Computed values

Within DFT (r2SCAN), Cs₂VOCl₅ [I4mm] is found to have a net magnetization of 0.00 μ_B/atom.
NaHg [I4/mmm] was studied in DFT (r2SCAN), where its net magnetization equals 0.00 μ_B/atom.